At the r2SCAN level, Ga4P2BiSb (P-4m2, No. 115) shows a density of 5.592 g/cm³, a mean distance to the nearest neighbour of 2.483 Å, a lattice constant a of 4.119 Å, a lattice constant c of 11.75 Å and a mean distance from the Ga site to its first shell of neighbours of 2.490 Å.
According to r2SCAN, TlInSeI6 (I-4) has a density of 5.467 g/cm³, a mean distance to the nearest neighbour of 3.012 Å, a lattice constant a of 7.691 Å, a lattice constant c of 11.91 Å and a mean distance from the I site to its first shell of neighbours of 2.829 Å.
According to r2SCAN, Cu5Cr (Cmmm, No. 65) has a density of 8.458 g/cm³, a mean distance to the nearest neighbour of 2.536 Å, a lattice constant a of 3.693 Å, a lattice constant b of 10.83 Å, a lattice constant c of 3.631 Å and a mean distance from the Cu site to its 12 nearest neighbours of 2.574 Å.
At the r2SCAN level, InZrMg2 (P4/mmm, No. 123) shows a density of 4.764 g/cm³, a mean distance to the nearest neighbour of 3.096 Å, a lattice constant a of 3.249 Å and a mean distance from the Mg site to its 12 nearest neighbours of 3.159 Å.
At the r2SCAN level, CSi4 (C2/m, No. 12) shows a density of 2.634 g/cm³, a mean distance to the nearest neighbour of 2.012 Å, a lattice constant a of 11.86 Å, a lattice constant b of 3.494 Å, a lattice constant c of 8.737 Å and a β of the conventional cell of 120.0 °.
At the PBEsol level, AlCrMn (P4/nmm, No. 129) shows a density of 6.330 g/cm³, a mean distance to the nearest neighbour of 2.402 Å, a lattice constant a of 2.852 Å, a lattice constant c of 8.640 Å and a mean distance from the Cr site to its 8 nearest neighbours of 2.449 Å.
At the r2SCAN level, AlB7P8 (P3m1, No. 156) shows a density of 2.864 g/cm³, a mean distance to the nearest neighbour of 1.994 Å, a lattice constant a of 6.565 Å, a lattice constant c of 5.444 Å, a mean distance from B to its 4 nearest neighbours of 1.996 Å and a mean distance from Al to its 4 nearest neighbours of 2.215 Å.
According to r2SCAN, Ga2In2BN5 (R3m, No. 160) has a density of 6.255 g/cm³, a mean distance to the nearest neighbour of 1.860 Å, a lattice constant a of 3.221 Å, a lattice constant c of 39.88 Å and a mean distance from the B site to its 4 nearest neighbours of 1.817 Å.
At the r2SCAN level, Na3TiCo2O6 (C2/m) shows a density of 4.423 g/cm³, a mean distance to the nearest neighbour of 2.078 Å, a lattice constant a of 5.238 Å, a lattice constant b of 8.899 Å, a lattice constant c of 5.602 Å and a β of the conventional cell of 108.0 °.
At the r2SCAN level, In2Al5As6Bi (R3m, No. 160) shows a density of 4.758 g/cm³, a mean distance to the nearest neighbour of 2.512 Å, a lattice constant a of 4.141 Å, a lattice constant c of 72.12 Å and a mean distance from the Bi site to its 4 nearest neighbours of 2.770 Å.
At the r2SCAN level, ZnCuSr (P4/nmm, No. 129) shows a density of 5.101 g/cm³, a mean distance to the nearest neighbour of 2.760 Å, a lattice constant a of 4.379 Å, a lattice constant c of 7.353 Å and a mean distance from the Cu site to its 4 nearest neighbours of 2.526 Å.
According to r2SCAN, PtMg3Si3Ge2 (P-62m, No. 189) has a density of 5.372 g/cm³, a mean distance to the nearest neighbour of 2.614 Å, a lattice constant a of 6.657 Å, a lattice constant c of 4.007 Å and a mean distance from the Si site to its 12 nearest neighbours of 2.862 Å.
According to r2SCAN, IrRu (P4/nmm, No. 129) has a density of 17.56 g/cm³, a mean distance to the nearest neighbour of 2.683 Å, a lattice constant a of 2.695 Å, a lattice constant c of 7.636 Å and a mean distance from the Ir site to its 12 nearest neighbours of 2.706 Å.
According to r2SCAN, Mg2Te3O (P2_1, No. 4) has a density of 4.396 g/cm³, a mean distance to the nearest neighbour of 2.344 Å, a lattice constant a of 6.847 Å, a lattice constant b of 5.475 Å, a lattice constant c of 9.016 Å and a β of the conventional cell of 90.41 °.
According to PBEsol, ordered Sn0.8Ge0.2S (R-3m, No. 166) has a density of 5.181 g/cm³, a mean distance to the nearest neighbour of 2.818 Å, a lattice constant a of 3.998 Å, a lattice constant c of 49.17 Å and a mean distance from the S site to its 6 nearest neighbours of 2.832 Å.
At the r2SCAN level, ordered Ge0.375Sn0.625 (R3m, No. 160) shows a density of 5.490 g/cm³, a mean distance to the nearest neighbour of 2.670 Å, a lattice constant a of 4.421 Å, a lattice constant c of 43.51 Å and a mean distance from the Sn site to its 4 nearest neighbours of 2.748 Å.
According to r2SCAN, Ag8SeF6 (R-3, No. 148) has a density of 7.524 g/cm³, a mean distance to the nearest neighbour of 2.285 Å, a lattice constant a of 8.460 Å, a lattice constant c of 11.28 Å and a mean distance from the Se site to its 6 nearest neighbours of 2.708 Å.
According to r2SCAN, Mo6BGe2 (P-31m, No. 162) has a density of 8.154 g/cm³, a mean distance to the nearest neighbour of 2.307 Å, a lattice constant a of 5.270 Å, a lattice constant c of 6.197 Å, a mean distance from Ge to its 6 nearest neighbours of 2.671 Å and a mean distance from B to its 6 nearest neighbours of 2.203 Å.
According to r2SCAN, PdLuAs (Pnma, No. 62) has a density of 10.77 g/cm³, a mean distance to the nearest neighbour of 2.664 Å, a lattice constant a of 6.931 Å, a lattice constant b of 4.029 Å, a lattice constant c of 7.871 Å and a mean distance from the Lu site to its 11 nearest neighbours of 3.024 Å.
According to r2SCAN, ordered Ta0.75Nb0.25Al (Pm, No. 6) has a density of 9.287 g/cm³, a mean distance to the nearest neighbour of 2.743 Å, a lattice constant a of 5.211 Å, a lattice constant b of 4.625 Å, a lattice constant c of 5.519 Å and a β of the conventional cell of 91.44 °.
At the r2SCAN level, PdMo3 (Pm-3n, No. 223) shows a density of 10.65 g/cm³, a mean distance to the nearest neighbour of 2.559 Å, a lattice constant a of 4.972 Å and a mean distance from the Mo site to its 14 nearest neighbours of 2.889 Å.
At the r2SCAN level, Pt2MnNb (I4/mmm, No. 139) (remark: not the ground state) shows a density of 14.54 g/cm³, a mean distance to the nearest neighbour of 2.787 Å, a lattice constant a of 3.942 Å, a lattice constant c of 7.910 Å and a mean distance from the Nb site to its 12 nearest neighbours of 2.790 Å.
At the r2SCAN level, SrLi2K2P2 (R-3m, No. 166) shows a density of 1.873 g/cm³, a mean distance to the nearest neighbour of 2.871 Å, a lattice constant a of 4.488 Å, a lattice constant c of 36.85 Å and a mean distance from the K site to its 11 nearest neighbours of 3.769 Å.
At the r2SCAN level, CaAu3Si (I4mm) shows a density of 10.82 g/cm³, a mean distance to the nearest neighbour of 2.566 Å, a lattice constant a of 4.383 Å, a lattice constant c of 10.53 Å and a mean distance from the Au site to its first shell of neighbours of 2.431 Å.
According to PBEsol, Pb2Mn2Ba (Fmmm, No. 69) has a density of 8.185 g/cm³, a mean distance to the nearest neighbour of 2.936 Å and a mean distance from Pb to its 4 nearest neighbours of 2.744 Å.
According to r2SCAN, InZnRh2V2 (P4mm, No. 99) has a density of 8.929 g/cm³, a mean distance to the nearest neighbour of 2.616 Å, a mean distance from Zn to its 14 nearest neighbours of 3.018 Å and a mean distance from In to its 14 nearest neighbours of 3.091 Å.
At the r2SCAN level, face-centered cubic platinum (+1% uniaxial strain along [001]) shows a density of 21.15 g/cm³, a mean distance to the nearest neighbour of 2.774 Å, a shortest distance from Pt to its first shell of neighbours of 2.774 Å, a longest distance from Pt to its first shell of neighbours of 2.794 Å and a mean transverse strain of -0.405 %. When unstrained Pt (fc cubic, Fm-3m) is measured, the density is 21.5 g/cm³ (293 K).
At the r2SCAN level, Cu3CdO4 (R3m, No. 160) shows a density of 6.227 g/cm³, a mean distance to the nearest neighbour of 1.965 Å, a lattice constant a of 3.243 Å, a lattice constant c of 32.23 Å and a mean distance from the Cu site to its 4 nearest neighbours of 1.951 Å.
At the r2SCAN level, RuMgO4Cl (C2/m, No. 12) shows a density of 3.079 g/cm³, a mean distance to the nearest neighbour of 1.870 Å, a lattice constant b of 6.949 Å, a lattice constant c of 8.919 Å and a mean distance from Cl to its 2 nearest neighbours of 2.413 Å.
At the r2SCAN level, niobium iron antimonide half-Heusler (-3% biaxial strain in the (001) plane) shows a density of 9.018 g/cm³, a mean distance to the nearest neighbour of 2.530 Å, a shortest distance from Nb to its first shell of neighbours of 2.530 Å, a longest distance from Nb to its first shell of neighbours of 2.530 Å and a strain normal to the (001) plane of 1.915 %.
At the r2SCAN level, In3BN4 (P-43m) shows a density of 6.832 g/cm³, a mean distance to the nearest neighbour of 1.836 Å, a lattice constant a of 4.641 Å and a mean distance from the B site to its 4 nearest neighbours of 1.642 Å.
At the r2SCAN level, AgSnSeF (P4/nmm) shows a density of 6.904 g/cm³, a mean distance to the nearest neighbour of 2.646 Å, a lattice constant a of 4.059 Å, a lattice constant c of 9.475 Å and a mean distance from the Sn site to its 4 nearest neighbours of 2.504 Å.